DFT results

With r2SCAN+rVV10, we obtain for the band of the antisymmetric Si-O stretch of O bonded to two Si (one mode per cell) at the reacting site after the step O-H* + Si(nPr)(OMe)3 → O-Si(OMe)3* + C3H8 on α-cristobalite SiO2(101) with 4.9 single silanols per nm² (1.6 nm² cell) (remark: the product may have lower forms) a mean length of the stretching bonds of 1.612 Å and a Cartesian force constant between the bond's two atoms (along the bond) of 26.8 eV/Å².